HSE06 hybrid DFT predicts that W2Ru2Cu3Ni (space group Fmmm, No. 69) has a K0 of 246 GPa.
MACE-MPA-0 (machine-learned potential) predicts that NaAg3ZrS4 (space group P-43m) has a K0 of 32 GPa.
SevenNet-0 (machine-learned potential) gives Ba2Y2Ge2O (space group I4/mmm, No. 139) a K0 of 46 GPa.
DFT (PBEsol) gives NbW2Mo (space group Immm) a K0 of 277 GPa.
MEAM (force field) gives VPd (space group Pnma, No. 62) a K0 of 217 GPa.
PET-OMat-S (machine-learned potential) gives FePt2Ni (space group I-4m2, No. 119) a K0 of 204 GPa.
AM05 gives MgTl2SiSe4 (space group I-42m, No. 121) a K0 of 27 GPa.
SevenNet-l3i5 (machine-learned potential) gives Co3Pd2Ni3 (space group P3m1, No. 156) a K0 of 249 GPa.